| crystal | case | method | remark | net Bader charge of the tungsten atom under attack [e] | Bader charge q(O) of the leaving atom [e] |
|---|---|---|---|---|---|
| amorphous WO3 | reaction W-O + H2 → W-H + H-O of one molecule with one W-O bond, at one 1.83 Å bond picked as typical, with the attacked W bonded to 6 O, and the leaving O to 2 W at an angle of 112° to the bond, before the molecule comes | r²SCAN+rVV10 | a learned potential made the glass; its cells are open ones, with large voids | 2.98 | -1.06 |